Calculated properties

Crystal & Case & Functional & Remark & Quadrupole coupling C_Q of ¹⁷O [MHz] \\
\hline
InGaZnO$_4$ in the amorphous state & O atom (bonded to 1 In, 2 Ga and 1 Zn; 2.85 Å from the defect) at interstitial H (charge +1; as a hydroxyl; nearest metals Zn at 2.3 Å, In at 2.5 Å, Zn at 2.6 Å, Ga at 2.6 Å and Zn at 2.8 Å) & HSE06 on r²SCAN geometries & such values missed their lab check; a learned potential made the glass & -2.17 \\